Computed values

| Crystal | Space group | Theory | Result |
|---|---|---|---|
| rhombohedral ordered Ga0.8Al0.2N | R3m | GFN1-xTB (tight binding) | cell volume per atom 12.8 Å³/atom |
| Hf2O | Pnnm | SCAN+rVV10 | D(E) averaged from about 0.2 eV below to about 0.2 eV above E_F 0.283 states/eV per atom |